DFT results

Ti2TeO6 [C2]
functional: Meep, on r²SCAN+rVV10 with the gap of HSE06
efficiency of a flat lens's zone at 532 nm: 62 %

Ba2MgTe3 [Pnma]
functional: Meep, on r²SCAN with the gap of HSE06
efficiency of a flat lens's zone at 532 nm: 68 %

SrHg₃Ti₄O₁₂ [R3]
functional: Meep, on r²SCAN with the gap of HSE06
efficiency of a flat lens's zone at 532 nm: 66 %